[SevenNet-l3i5 (machine-learned potential)] AlGaSb2 (space group P4/mmm): mean atomic volume = 23.8 Å^3/atom
[PET-OMat-S+D3(BJ) (machine-learned potential)] WMo3S8 (space group Pmm2): formation energy = -1.00 eV/atom